Simulation summary

[r²SCAN] MnCs3H6 (space group Fm-3m): mean Bader charge (Cs) = 0.76 e, mean Bader charge (Mn) = 1.20 e, mean Bader charge (H) = -0.58 e